Computed values

compound & space group & system & theory & result \\
\hline
zircon-type CeO$_{4}$V & - & -0.8% equibiaxial strain in (100) & PBE & net magnetic moment 0.17 μB/atom \\
trigonal N$_{3}$NbTi$_{2}$ & #164 & - & PBE & theoretical band gap 0.00 eV \\
cubic Li$_{3}$Zn & #225 & - & MACE-MPA-0 (machine-learned potential) & volume 16.7 Å³/atom \\
monoclinic ordered CoPdSi$_{0.5}$Ge$_{0.5}$ & #6 & in the Co$_{2}$Ni$_{2}$SiGe lattice & PBE & mean distance to the nearest neighbour 2.278 Å; mean distance from the Pd site to its 13 nearest neighbours 2.613 Å \\